First-principles data

Sn2Ga3In4 [C2/c] by r²SCAN => states at Fermi level with spin-orbit coupling 0.39 per eV per atom
Au4PtMg2 [I4/mmm] by r²SCAN => states at Fermi level with spin-orbit coupling 0.17 per eV per atom
Dy5Ir4Si10 [P4/mbm] by r²SCAN => states at Fermi level with spin-orbit coupling 0.37 per eV per atom
ScTiCo2Sb2 [Pmn21] by r²SCAN => states at Fermi level with spin-orbit coupling 1.00 per eV per atom
Mn6FeIr [P4/mmm] by r²SCAN => states at Fermi level with spin-orbit coupling 0.42 per eV per atom, cohesive energy with spin-orbit coupling 3.95 eV/atom
Ir4Rh2Co3 [C2/m] by r²SCAN => states at Fermi level with spin-orbit coupling 0.99 per eV per atom, cohesive energy with spin-orbit coupling 5.53 eV/atom
Rh2NpGe2 [I4/mmm] by r²SCAN => states at Fermi level with spin-orbit coupling 0.47 per eV per atom
PtPdMo [Pnma] by r²SCAN => states at Fermi level with spin-orbit coupling 0.65 per eV per atom
PtHoAs [P6_3/mmc] by r²SCAN => states at Fermi level with spin-orbit coupling 0.22 per eV per atom
Ag5TeO4 [C2/m] by r²SCAN => states at Fermi level with spin-orbit coupling 0.10 per eV per atom
La3Ir2Sn7 [Cmmm] by r²SCAN => states at Fermi level with spin-orbit coupling 0.47 per eV per atom
Np3MnNa3S8 [R-3m] by r²SCAN => states at Fermi level with spin-orbit coupling 0.40 per eV per atom